Simulation summary

At the PW6B95-D3(BJ)//ωB97X-D3(BJ) level, the pre-reactive complex for the protonolysis reaction W(OH)Cl5 + H2O → W(OH)2Cl4 + HCl in the gas phase (in the singlet electronic state) (remark: not checked against measurements) shows an enthalpy at 298 K with respect to the infinitely separated reactants of -48.5 kJ/mol.
According to PW6B95-D3(BJ)//ωB97X-D3(BJ), the product complex of the gas-phase ligand exchange MoCl4 + Al(C2H5)3 → Mo(C2H5)Cl3 + Al(C2H5)2Cl (triplet) (remark: not checked against measurements) has an enthalpy at 298 K with respect to the infinitely separated reactants of -187.8 kJ/mol.
At the PBE0-D3(BJ)//ωB97X-D3(BJ) level, the product complex of the gas-phase ligand exchange WO2Cl2 + Al(N(CH3)2)3 → WO2(N(CH3)2)Cl + Al(N(CH3)2)2Cl (singlet) (remark: not checked against measurements) shows an enthalpy at 298 K with respect to the infinitely separated reactants of -252.3 kJ/mol.
According to PW6B95-D3(BJ)//ωB97X-D3(BJ), the Hf(CH3O)4···F pre-reaction complex for gas-phase abstraction leading to Hf(CH3O)3(HCHO) + HF (spin-1/2 state) (remark: not checked against measurements) has an enthalpy at 298 K with respect to the infinitely separated reactants of -225.7 kJ/mol.
According to ωB97M-V//ωB97X-D3(BJ), the pre-reaction complex of the gas-phase ligand exchange IrCl3 + SiH(CH3)3 → IrHCl2 + SiCl(CH3)3 (triplet multiplicity) (remark: not checked against measurements; strong spin-orbit coupling is left out) has an enthalpy at 298 K with respect to the infinitely separated reactants of -126.6 kJ/mol.
At the PBE0-D3(BJ)//ωB97X-D3(BJ) level, the product complex (PC) for Mo(CH2CHCH2)4 + HI → Mo(CH2CHCH2)3I + CH3CHCH2 (protolysis, gas phase) (in the singlet electronic state) (remark: not checked against measurements) shows an enthalpy at 298 K with respect to the infinitely separated reactants of -98.4 kJ/mol.
At the PW6B95-D3(BJ)//ωB97X-D3(BJ) level, the product complex of the gas-phase ligand exchange Zr(N(CH3)2)4 + AlCl3 → Zr(N(CH3)2)3Cl + Al(N(CH3)2)Cl2 (in the singlet electronic state) (remark: not checked against measurements) shows an enthalpy at 298 K with respect to the infinitely separated reactants of -278.9 kJ/mol.
At the PBE0-D3(BJ)//ωB97X-D3(BJ) level, the gas-phase InCl3 + BBr3 ligand-exchange product complex before dissociation into InBrCl2 and BBr2Cl (in the singlet electronic state) (remark: not checked against measurements) shows an enthalpy at 298 K with respect to the infinitely separated reactants of -61.3 kJ/mol.
At the r2SCAN-D4//ωB97X-D3(BJ) level, the product complex of the gas-phase silylation YCp3 + SiH4 → Y(SiH3)Cp2 + CpH (in the singlet electronic state) (remark: not checked against measurements) shows an enthalpy at 298 K with respect to the infinitely separated reactants of 98.0 kJ/mol.
According to ωB97M-V//ωB97X-D3(BJ), an intermediate of the gas-phase reaction Hf(CH3)2Cp2 + HOSiH2OSiH2OH → Hf(OSiH2OSiH2OH)(CH3)2Cp + CpH (singlet, whose only reacting bonds are the old H-O and the new H-C; path: direct proton transfer from the second OH; second reactant: a molecular model of a pair of neighbouring silanols; surface modeled: silica) (remark: not checked against measurements) has an enthalpy at 298 K with respect to the infinitely separated reactants of -42.1 kJ/mol.
At the PBE0-D3(BJ)//ωB97X-D3(BJ) level, the pre-reaction complex of the gas-phase ligand exchange RhCl3 + SiH(CH3)3 → RhHCl2 + SiCl(CH3)3 (in the singlet electronic state) (remark: not checked against measurements; a ground state's spin is unsure) shows an enthalpy at 298 K with respect to the infinitely separated reactants of -141.0 kJ/mol.
At the r2SCAN-D4//ωB97X-D3(BJ) level, the reactant complex of the gas-phase ligand exchange NbH3Cp2 + AlCl3 → NbH3CpCl + AlCpCl2 (in the singlet electronic state) (remark: not checked against measurements) shows an enthalpy at 298 K with respect to the infinitely separated reactants of -125.6 kJ/mol.
According to ωB97M-V//ωB97X-D3(BJ), the gas-phase PtF6 + SiCl4 ligand-exchange product complex before dissociation into PtClF5 and SiCl3F (triplet multiplicity) (remark: not checked against measurements; strong spin-orbit coupling is left out) has an enthalpy at 298 K with respect to the infinitely separated reactants of -172.3 kJ/mol.
According to r2SCAN-D4//ωB97X-D3(BJ), the product complex of the gas-phase abstraction Cu(dmap)2 + OH → Cu(CH3N(CH3)CHCH(CH3)O)(dmap) + H2O (singlet; dmap: 1-dimethylamino-2-propoxide) (remark: not checked against measurements) has an enthalpy at 298 K with respect to the infinitely separated reactants of -216.0 kJ/mol.
At the PW6B95-D3(BJ)//ωB97X-D3(BJ) level, the reactant complex of the gas-phase oxidative addition Cu(acac) + SiH2Cl2 → CuH(SiHCl2)(acac) (singlet; acac: acetylacetonate) (remark: not checked against measurements) shows an enthalpy at 298 K with respect to the infinitely separated reactants of -70.7 kJ/mol.
At the ωB97M-V//ωB97X-D3(BJ) level, the pre-reactive complex for the protonolysis reaction GaF2I + HI → GaFI2 + HF in the gas phase (in the singlet electronic state) (remark: not checked against measurements) shows an enthalpy at 298 K with respect to the infinitely separated reactants of -32.3 kJ/mol.
At the PBE0-D3(BJ)//ωB97X-D3(BJ) level, the gas-phase TaH3(CH3O)2 + SiH4 ligand-exchange product complex before dissociation into TaH4(CH3O) and SiH3OCH3 (in the singlet electronic state) (remark: not checked against measurements) shows an enthalpy at 298 K with respect to the infinitely separated reactants of 37.1 kJ/mol.
According to PW6B95-D3(BJ)//ωB97X-D3(BJ), the reactant complex of the gas-phase oxidative addition Rh(EtCp)(CO) + H2O → RhH(EtCp)(OH)(CO) (in the singlet electronic state) (remark: not checked against measurements) has an enthalpy at 298 K with respect to the infinitely separated reactants of -65.2 kJ/mol.
At the r2SCAN-D4//ωB97X-D3(BJ) level, the entrance-channel complex of gas-phase protonolysis, Ta(N(CH3)2)5 + HCOOH → Ta(N(CH3)2)4(HCOO) + HN(CH3)2 (in the singlet electronic state) (remark: not checked against measurements) shows an enthalpy at 298 K with respect to the infinitely separated reactants of -42.9 kJ/mol.
According to PBE0-D3(BJ)//ωB97X-D3(BJ), the pre-reaction complex of the gas-phase ligand exchange TaH(CH3)2Cl2 + BH3 → TaH2(CH3)Cl2 + BH2CH3 (in the singlet electronic state) (remark: not checked against measurements) has an enthalpy at 298 K with respect to the infinitely separated reactants of -158.9 kJ/mol.
According to ωB97M-V//ωB97X-D3(BJ), the reactant complex of the gas-phase ligand exchange WH2Cp2 + BCl3 → WHCp2Cl + BHCl2 (singlet) (remark: not checked against measurements) has an enthalpy at 298 K with respect to the infinitely separated reactants of -41.6 kJ/mol.
At the PW6B95-D3(BJ)//ωB97X-D3(BJ) level, the pre-reaction complex of the gas-phase ligand exchange VOCl3 + AlI3 → VOCl2I + AlClI2 (in the singlet electronic state) (remark: not checked against measurements) shows an enthalpy at 298 K with respect to the infinitely separated reactants of -64.7 kJ/mol.
At the r2SCAN-D4//ωB97X-D3(BJ) level, the product complex of the gas-phase ligand exchange Ti(CH3)Cl3 + Al(C2H5)3 → Ti(C2H5)Cl3 + Al(C2H5)2(CH3) (singlet) (remark: not checked against measurements) shows an enthalpy at 298 K with respect to the infinitely separated reactants of -45.7 kJ/mol.
At the r2SCAN-D4//ωB97X-D3(BJ) level, the gas-phase InF3 + GeH4 ligand-exchange product complex before dissociation into InHF2 and GeH3F (in the singlet electronic state) (remark: not checked against measurements) shows an enthalpy at 298 K with respect to the infinitely separated reactants of -112.5 kJ/mol.